Simulation summary

1. InPdLi2 (space group F-43m): PBEsol + Boltzmann transport with electron-phonon scattering (remark: the same calculation in r2SCAN missed its lab check) intrinsic (phonon-limited) resistivity ρ at 295 K 8.05 μΩ·cm, EMFP at 295 K (ρλ product / phonon-limited resistivity) 11.1 nm
2. Zr2Si (space group I4/mcm), geometry optimized at the r²SCAN level: r2SCAN + spin-orbit coupling average carrier speed at the Fermi level 4.94 ×10⁵ m/s
3. amorphous HfO2 with 6.7 F per nm², C atom (bonded to 3 H and N; one of 2 alike) of intact adsorbed SiMe3(NMe2), coverage 0.84 per nm²: r2SCAN ΔSCF on r2SCAN+rVV10 geometries (remark: its lab check passed, but had no case like this; one small patch, and a learned potential made the glass; the surface is metastable, as it has a lower form) C 1s core ionization energy (relative to the vacuum level of the surface with no adsorbate, calibrated using one experimental peak) 291.39 eV
4. Si3N4 (amorphous, surface NH2: 4.3 nm⁻², surface NH: 4.3 nm⁻²), etch step (*N)3Si(NH2) + HF(g) → (*N)2SiF(NH2) + *NH (HF breaking the Si-N back bond, with a neighbouring group of the surface as the proton's relay), scission of the 1.77 Å bond at the Si with starting Si-N bonds of 1.72, 1.75, 1.77 and 1.77 Å, in-plane cell area 1.16 nm²: r2SCAN+rVV10 (remark: one patch of a glass that a learned potential made; one site of one small amorphous model; the saddle covers only a later part of the step; the surface is metastable, as it has a lower form) μ_⊥(TS) − μ_⊥(initial surface) per cell, positive toward the vacuum -0.01 e Å, transition-state Hirshfeld charge of the reacting silicon atom 0.51 e, transition-state Hirshfeld charge of the reacting fluorine atom -0.17 e
5. amorphous multicomponent oxide with In, Ga and Zn cations in a mole ratio of 3:1:1, O atom (bonded to 2 In and 1 Ga; 3.00 Å from the defect) at an O vacancy (charge +2; the missing O was bonded to 3 In; nearest metals In at 2.6 Å, In at 2.6 Å, In at 2.7 Å, In at 3.1 Å and In at 3.5 Å): HSE06 on r2SCAN geometries (remark: such values missed their lab check; a learned potential made the glass) NQCC C_Q for ¹⁷O 5.02 MHz
6. pristine W(110), reaction Hf(OtBu)4 → Hf(OtBu)3* + OtBu* (Hf(OtBu)4 = tetrakis(tert-butoxo)hafnium) at a full inhibitor layer of 3-hexyne (bound by hexyne → C6H9* + ½ H2; 3.4 per nm²), less one molecule per cell,, A = 1.48 nm² per cell: optB88-vdW//r2SCAN+rVV10 (remark: not checked against measurements) apparent barrier (transition state vs. separated reactants) 1.52 eV, ΔE_TS, inhibited minus uninhibited surface, each at its best site 3.94 eV, final-state energy with products adsorbed, relative to reactants at infinite separation 0.53 eV
7. m-ZrO2(-111) hydroxylated with 4.5 bridging OH nm⁻², bis(ethylcyclopentadienyl)ruthenium adsorbed on a full inhibitor layer of ethanol (bound by EtOH + OH* → C2H5O* + H2O; 4.5 per nm²), less one molecule per cell,, A = 1.33 nm² per cell: transition-state theory on ωB97M-V//r2SCAN+rVV10 (remark: not checked against measurements; with estimated vibrations) Arrhenius E_a for molecular desorption at 250 °C 0.94 eV, log10 of the rate coefficient for molecular desorption in s⁻¹ at 150 °C 7.0, log10 of the rate coefficient for molecular desorption in s⁻¹ at 250 °C 9.2, log10 of the rate coefficient for molecular desorption in s⁻¹ at 350 °C 10.6
8. elementary step SiH2I* + * → SiHI* + H* on CoSi2(111) with Si termination: r2SCAN+rVV10//rev-vdW-DF2 (remark: the same calculation in rev-vdW-DF2 missed its lab check) forward activation barrier from the adsorbed reactant 0.10 eV